First-principles data

Compound, System, Theory, Remark, pre-reaction adsorption energy (negative = energetically favorable) [eV], Reaction energy from separated reactants to separated products [eV], "Energy change on going from infinitely separated reactants to surface-bound products, before any desorb [eV]", Desorption energy E_des of the gaseous product [eV]
α-cristobalite SiO₂(101) at a hydroxyl coverage of 4.9 nm⁻² (one OH per silanol Si), "reaction O-AlCl2* + H2 → O-AlHCl* + HCl (co-reactant's ligand exchange; following O-H* + AlCl3 → O-AlCl2* + HCl; the grafted Al is bonded to one O and one OH of the surface), cell area 1.63 nm²", RPBE//r2SCAN+rVV10, not checked against measurements, 0.00, 1.35, 1.24, 0.11